Calculated properties

Pt₃Ta₅Si₈ (space group Pm), biaxial ε_∥ = +1.5%, (001) plane / DFT (r2SCAN) / calculated band gap: 0.00 eV
NaZnF3 (space group Pnma), +3% biaxial strain in the (001) plane, other dimensions held / HSE06@PBE / calculated band gap: 6.17 eV
Ni₂PtRuSi₄ (space group Pm), +3% [100] uniaxial strain, lateral dimensions fixed / DFT (LDA) / calculated band gap: 0.00 eV
NbTaLi₂O₆ (space group R-3), +1.5% [0001] uniaxial strain, lateral dimensions fixed / DFT-PBEsol / calculated band gap: 2.68 eV
TaSi (space group Cmmm) / DFT-PBE / calculated band gap: 0.00 eV
K2IrF6 (space group P-3m1) / r2SCAN+D3(BJ)-ATM / calculated band gap: 0.42 eV
3R-molybdenum(IV) sulfide (space group R3m), biaxial ε_∥ = +1.5%, (0001) plane / rev-vdW-DF2 / calculated band gap: 0.69 eV
Al₈ScEu (space group C2/m) / DFT (LDA) / calculated band gap: 0.00 eV
Ga₃InO₆ (space group R3), -2.25% [0001] uniaxial strain, lateral dimensions fixed / HSE06@PBE / calculated band gap: 3.95 eV [lab value: (In0.25Ga0.75)2O3 (alloy): band gap = 4.55 eV (film)]
Al2AsSb (space group P3m1) / r2SCAN+D3(BJ) / calculated band gap: 0.78 eV
BST 50/50 (space group Amm2) / DFT-PBEsol / calculated band gap: 2.02 eV [lab value: Ba0.5Sr0.5TiO3 (alloy, Pm-3m): optical gap = 3.05 eV (film, spin-coated at 5500 rpm on Si(100), annealed 850 C, reflectance Tauc plot)]
Al₂Ga₂N₃P (space group Pm) / PBE+D3(BJ) / calculated band gap: 0.32 eV
GdLaB₁₂ (space group Fm-3m), -1% strain applied along the [110] axis / DFT-PBEsol / calculated band gap: 0.00 eV
MgZrF6 (space group Fm-3m) / DFT-PBE / calculated band gap: 6.78 eV
cubic strontium tin oxide / DFT-PBE / calculated band gap: 1.01 eV [lab value: SrSnO3 (Pnma): optical gap = 3.88 eV (298 K, direct allowed transition, undoped, UV-visible absorption)]
CsO3Cl (space group R3m), +0.75% biaxial strain in the (11-20) plane / GLLB-SC / calculated band gap: 8.32 eV